Computed values

PET-MAD-S 1.6 (machine-learned potential) predicts that ordered Sn₀.₁₂₅Ge₀.₁₂₅Si₀.₇₅ (space group R3m) (at 3 gigapascals) (remark: without LO-TO splitting) has a highest-frequency Γ mode without LO–TO splitting of 499 cm⁻¹.